Within HISS, near-interfacial V_O defect with one Se atom added, a-Al2O3 on a-InGaZnO4 (0.6 Å into the a-Al2O3 from interface 1) (remark: one site in one model; includes a wider rearrangement of the stack; not checked against measurements) is found to have a binding energy of Se relative to a free Se atom (positive if bound), charge state 0 before and after binding of 4.44 eV.
Within hybrid DFT (HSE06), V_O–Se complex near the a-SiO2/a-InGaZnO4 interface, model 2 (0.5 Å into the a-InGaZnO4 from interface 1) (remark: one site in one model; includes a wider rearrangement of the stack; a lower structure may be missing; not checked against measurements) is found to have a binding energy of Se relative to a free Se atom (positive if bound), charge state +2 before and after binding of 2.05 eV, a binding energy Eb referenced to an isolated Se atom, positive for a bound state, for the Fermi level at the valence band maximum of amorphous InGaZnO4 of 2.05 eV, a binding energy of Se relative to a free Se atom (positive if bound), Fermi level at midgap of amorphous InGaZnO4 of 2.05 eV and a Se binding energy with EF at the conduction band edge of a-InGaZnO4 (free-atom reference, positive = bound) of 3.98 eV.